| Formula | Case | Theory | ⁶⁹Ga nuclear quadrupole coupling eQV_zz/h [MHz] | Voronoi spin population of the atom [electrons] |
|---|---|---|---|---|
| alpha-gallium nitride | Os dopant on a Ga site, charge 0, spin 1/2, about Cs symmetry, nucleus: Ga with 4 N at 1.95 to 1.96 Å, 3.19 Å from the atom with the most spin, mean of 2 alike | DD-PBE0 on HSE06 geometries | -3.11 | 0.005 |